MgSc3In2, (10-10) film, about 9 Å thick ({211} on the underlying cubic axes), with Ga for the outermost In
functional: r²SCAN
density of states within about 0.2 eV of the Fermi level: 0.906 states/eV per atom

BaMgZn2Ga2 in P-3m1
functional: r2SCAN+SOC
density of states within about 0.2 eV of the Fermi level: 0.420 states/eV per atom